formula	symmetry	system	method	remark	result
TaN	P-62m	interstitial Br, Br takes a site of N and pushes that atom out, under 1 bar of Br2, if no compound forms	PBEsol on rescaled r2SCAN geometries	not checked against measurements; the small cell strains the interstitial, raising its energy	log10 of the bromine solubility (atoms per host atom) at 100 °C -122.5; log10 of the bromine solubility (atoms per host atom) at 400 °C -70.3; log10 of the bromine solubility (atoms per host atom) at 800 °C -46.0
titanium aluminum nitride (TiAlN2)	I4_1/amd	Br interstitial, Br_N plus the kicked-out N atom, p_HBr = p_H2 = 1 bar, competing compounds not considered	r2SCAN meta-GGA	not checked against measurements; the small cell strains the interstitial, raising its energy	log10 of the bromine solubility (atoms per host atom) at 100 °C -148.5; log10 of the bromine solubility (atoms per host atom) at 400 °C -84.7; log10 of the bromine solubility (atoms per host atom) at 800 °C -55.1
Ru2Al3 intermetallic	I4/mmm	Br interstitial, in equilibrium with HBr and H2 at 1 bar each, compound phases excluded	RPBE on rescaled r2SCAN geometries	not checked against measurements; the small cell strains the interstitial, raising its energy	log10 of the bromine solubility (atoms per host atom) at 100 °C -96.6; log10 of the bromine solubility (atoms per host atom) at 400 °C -56.2; log10 of the bromine solubility (atoms per host atom) at 800 °C -37.4
Ti5Si3	P63/mcm	interstitial Br, under 1 bar of Br2, if no compound forms	PBEsol on rescaled r2SCAN geometries	not checked against measurements; beyond the dilute limit, so only a formal value	log10 of the bromine solubility (atoms per host atom) at 100 °C 2.1; log10 of the bromine solubility (atoms per host atom) at 400 °C -1.4
Al	Fm-3m	vacancy-trapped bromine, exposed to Br2 gas at 1 bar, equilibrium vacancy population, compound formation suppressed	PBEsol on rescaled r2SCAN geometries	not checked against measurements	log10 of the bromine solubility (atoms per host atom) at 100 °C -23.9; log10 of the bromine solubility (atoms per host atom) at 400 °C -14.9; log10 of the bromine solubility (atoms per host atom) at 800 °C -10.7
CoAl intermetallic	Pm-3m	Br interstitial, P_Br2 = 1 bar, solid solution only, compounds not considered	r2SCAN meta-GGA	not checked against measurements; run without spin, though r2SCAN would give the crystal moments; the small cell strains the interstitial, raising its energy	log10 of the bromine solubility (atoms per host atom) at 100 °C -147.2; log10 of the bromine solubility (atoms per host atom) at 400 °C -83.6; log10 of the bromine solubility (atoms per host atom) at 800 °C -54.1